Computed values

InGaZnO4 (amorphous), O atom (bonded to 3 In and 1 Ga; 3.47 Å from the defect) at an O vacancy holding two H (charge +2; as one H on metal and a hydroxyl; the missing O was bonded to 1 In, 1 Ga and 1 Zn; nearest metals Zn at 1.9 Å, Ga at 2.0 Å, In at 2.5 Å, Ga at 2.7 Å and Ga at 3.1 Å) by r2SCAN (remark: not checked against measurements; a learned potential made the glass; without the cell's charged background, about 0.2 eV higher per unit of positive charge; with the core hole its sign may differ) → O 1s BE shift (initial state only) vs. mean O BE of the defect-free film 0.33 eV, initial-state oxygen 1s core-electron binding energy minus that of the same atom without the defect 0.13 eV